Computed values

* gaseous Bi(SiH3)3, name: tris(silyl)bismuth: binary-encounter-Bethe (BEB) theory on Hartree-Fock orbitals with an ωB97M-V threshold (remark: not checked against measurements) total electron-impact ionization cross section at 10 eV 0.503 Å², total electron-impact ionization cross section at 12 eV 2.00 Å², total electron-impact ionization cross section at 15 eV 4.81 Å², total electron-impact ionization cross section at 20 eV 9.52 Å², total electron-impact ionization cross section at 30 eV 15.4 Å², total electron-impact ionization cross section at 50 eV 18.5 Å²
* aminated (001) surface of monoclinic HfO$_2$ with bridging NH$_2$ and OH densities of 3.8 and 3.8 nm⁻², respectively, aniline adsorbed, 1.06 nm² cell: transition-state theory on ωB97M-V//r²SCAN+rVV10 (remark: not checked against measurements; the slab has a lower form) Arrhenius activation energy of molecular desorption at 250 °C 0.98 eV, log10 of the rate constant for non-dissociative desorption in s⁻¹ at 150 °C 6.1, log10 of the rate constant for non-dissociative desorption in s⁻¹ at 250 °C 8.3, log10 of the rate constant for non-dissociative desorption in s⁻¹ at 350 °C 9.8, log10 of the rate constant for non-dissociative desorption in s⁻¹ at 450 °C 10.9